Simulation summary

- hydroxylated α-cristobalite SiO2(101) with 4.9 single silanols per nm², reaction O-GaMe2* + O3 → O-GaMe(OOOMe)* (oxidant's insertion; following O-H* + GaMe3 → O-GaMe2* + CH4; the grafted Ga is bonded to one O and one OH of the surface), 1.63 nm² supercell: r2SCAN+rVV10 (remark: not checked against measurements; a higher saddle may lie on the way; a lower path may exist; one determinant describes ozone poorly; the saddle covers only a later part of the step; the saddle may be that of another motion) activation barrier (from the start of the path) 0.02 eV, transition-state energy (relative to the separated reactants) -0.73 eV